| crystal | system | method | remark | per-antisite average segregation energy relative to a bulk TiSi2 substitutional site (negative values favour segregation) [eV] |
|---|---|---|---|---|
| Ti substituting for Si at the asymmetric 82° grain boundary (-1 3 -2)/(-1 0 1) in C54 TiSi2 | lowest arrangement found, 9.93 antisite atoms per nm², with a the shortest axis and c the longest | GGA-PBEsol | not checked against measurements; a lower structure may exist; may depend on the cell's size | -1.26 |